Compound & Case & Method & Distance from Cr to Si (the 4 nearest Si) [Å] & Stretching force constant between Cr and Si (the 4 nearest Si) [eV/Å²] \\
\hline
zinc-blende Ge$_{0.5}$Si$_{0.5}$ & substitutional Cr on the Ge site, ordered configuration, charge state 0, spin S = 2/2 & r²SCAN & 2.42 & 7.2 \\